{"formula": "macedonite (PbTiO3)", "case": "platinum interstitial (Pt_{i})", "xc": "HSE06", "remark": "this charge state isn't settled", "nearest-neighbour Pt–O distance, charge state +4 [Å]": 2.01, "nearest-neighbour Pt–O distance, charge state +2 [Å]": 2.00}
{"formula": "the reaction CHCHC* → CHC* + CH* on Al/Cu-terminated θ-CuAl2(101)", "xc": "RPBE//rev-vdW-DF2", "activation barrier relative to the adsorbed reactant [eV]": 1.56}
{"formula": "alpha-Al2O3", "sg": "R-3c", "case": "yttrium-zinc pair (Y_{Al}–Zn_{Al}), charge +2, spin 3/2, about C1 symmetry, nucleus: O with 3 Al at 1.90 to 1.96 Å, 2.81 Å from the atom with the most spin", "xc": "r2SCAN on HSE06 geometries", "remark": "the ground state is unsure; in a test radical the isotropic part was over 25% off the all-electron value", "isotropic part of the ¹⁷O hyperfine tensor [MHz]": -28.4, "anisotropic ¹⁷O hyperfine coupling constant b (A∥ = a + 2b) [MHz]": -32.8}
{"formula": "Sc-site Ru at the commensurate Al3Sc(111)/TiN(111) heterointerface, Ti-terminated on the TiN side", "case": "1 solute per 0.87 nm², 1:4 surface unit cell match, twist angle 0°, TiN strain -3.4% and -3.4%", "xc": "PBEsol", "remark": "the same calculation in r2SCAN missed its lab check; an idealized interface, with no sites tried inside the TiN; the conductor would break within itself first", "effect of solute on work of separation, per solute atom, Rice-Wang (positive = cohesion-enhancing, negative = embrittling), Al3Sc-side fracture surface carrying the solute [eV]": 0.13}